First-principles data

G₀W₀@r2SCAN predicts that Na2HfS3 (No. 12) has a theoretical excess of the least direct gap over the band gap by G0W0, before the exciton of 0.15 eV.
G₀W₀@r2SCAN gives Tm2TiO5 (Pnma) (remark: 4f levels left out) a theoretical excess of the least direct gap over the band gap by G0W0, before the exciton of 0.13 eV.
G₀W₀@r2SCAN gives Ga3SiCN3 (No. 6) a theoretical excess of the least direct gap over the band gap by G0W0, before the exciton of 0.00 eV.
G₀W₀@r2SCAN gives Ho3ScO6 (No. 148) (remark: 4f levels left out) a theoretical excess of the least direct gap over the band gap by G0W0, before the exciton of 0.00 eV.
G₀W₀@r2SCAN predicts that Ba2TiSe4 (No. 11) has a theoretical excess of the least direct gap over the band gap by G0W0, before the exciton of 0.00 eV.
G₀W₀@r2SCAN predicts that cubic double perovskite Sr2AlNbO6 has a theoretical excess of the least direct gap over the band gap by G0W0, before the exciton of 0.00 eV.
G₀W₀@r2SCAN predicts that Sr2VO4Cl (No. 57) has a theoretical excess of the least direct gap over the band gap by G0W0, before the exciton of 0.00 eV.
G₀W₀@r2SCAN predicts that diopside (CaMgSi2O6) (No. 15) has a theoretical excess of the least direct gap over the band gap by G0W0, before the exciton of 0.00 eV.
G₀W₀@r2SCAN predicts that ScInS3 (No. 141) has a theoretical excess of the least direct gap over the band gap by G0W0, before the exciton of 0.03 eV.
G₀W₀@r2SCAN predicts that Zn2SiO4-IV has a theoretical excess of the least direct gap over the band gap by G0W0, before the exciton of 0.00 eV.
G₀W₀@r2SCAN predicts that zircon-type LuPO4 has a theoretical excess of the least direct gap over the band gap by G0W0, before the exciton of 0.00 eV.
G₀W₀@r2SCAN gives MgTiN2 (No. 166) a theoretical excess of the least direct gap over the band gap by G0W0, before the exciton of 1.18 eV.
G₀W₀@r2SCAN predicts that RbYBr4 (No. 15) has a theoretical excess of the least direct gap over the band gap by G0W0, before the exciton of 0.06 eV.
G₀W₀@r2SCAN predicts that CdCN2 (No. 166) has a theoretical excess of the least direct gap over the band gap by G0W0, before the exciton of 0.02 eV.
G₀W₀@r2SCAN gives YAlSe3 (No. 14) a theoretical excess of the least direct gap over the band gap by G0W0, before the exciton of 0.07 eV.